Calculated properties

Q: What does RPBE at r2SCAN's lattice give for interstitial silicon (Si_i) in 3C-SiC (F-43m, No. 216) (3C polytype, charge +2, Td symmetry, atom: the defect's Si, with 4 C and 6 Si as neighbours) (remark: the ground state's spin is unsure; another spin is lower in r2SCAN)?
A: The largest wavenumber from the one-atom partial Hessian (rest of the lattice frozen) is 525 cm-1.

Task: estimate the RPBE on r2SCAN geometries result for B-for-Ta substitution in amorphous Cu50Ta50 (avg. over sites) (remark: not checked against measurements; a learned potential made the glass; other atoms move most in some hops; some hops don't start from their lowest state; only 1 site gave a value; sites were chosen for an easy hop of the host's atom).
Answer: vacancy exchange barrier with a neighboring Ta vacancy 0.46 eV

Q: What does CCSD(T)//ωB97X-D3(BJ) give for gas-phase ligand exchange between W(CH3)6 and BH3 to form WH(CH3)5 and BH2CH3 (remark: not checked against measurements)?
A: The enthalpy of reaction at 298 K is -52.5 kJ mol⁻¹.

Q: What does r2SCAN give for a substitutional H on an O site in amorphous indium lanthanum oxide (In/La = 5/1) (defect charge -1, In–H bond of 1.79 Å, H to nearest O 2.31 Å) (remark: a learned potential made the glass; this method's wavenumbers just missed their lab check)?
A: The highest-frequency H vibrational mode (harmonic) is 1544 cm-1 and the Bader net charge on hydrogen is -0.46 e.

Task: estimate the PBEsol on r2SCAN geometries result for Pt impurity in ScAl (Pm-3m, No. 221) (chemical potentials bounded by the elemental phases or spontaneous vacancy formation, competing compounds not considered) (remark: the same calculation in r2SCAN missed its lab check; this route is in doubt).
Answer: Q (V_Al mechanism, equilibrium, Sc-rich, from the most stable site) 2.93 eV and Q (V_Al mechanism, equilibrium, Al-rich, from the most stable site) 4.22 eV

Q: What does optB88-vdW//rev-vdW-DF2 give for SiF3I* → SiF3* + I* on Co/Si-terminated CoSi2(110) (remark: the same calculation in rev-vdW-DF2 missed its lab check)?
A: The barrier height from the adsorbed reactant to the transition state is 0.32 eV and the transition-state level on the energy profile, with the gas-phase reactant as zero is -0.27 eV.

Task: estimate the ωB97X-D3(BJ) result for the gas-phase addition Mo((CH3)3CN)2Cl2 + BH3 → MoH(BH2NC(CH3)3)((CH3)3CN)Cl2 (remark: a species has a lower, rearranged form).
Answer: S(products) − S(reactants) at 298 K and 1 bar -157.0 J/(mol K) and ΔZPE of reaction 14.2 kJ mol⁻¹

Q: What does rev-vdW-DF2 give for the step H2O* → OH* + H* on TMM-precovered Ru(0001) (2.9 TMM/nm²) (1.02 nm² cell, tmm: trimethylenemethane)?
A: The length of the breaking O-H bond in the transition state is 1.40 Å, the absolute value of the transition-state imaginary frequency, frozen slab is 1078 cm-1, the net QTAIM charge on the adsorbate in the transition state is -0.37 e and the change in forward activation energy on including zero-point energy is -0.14 eV.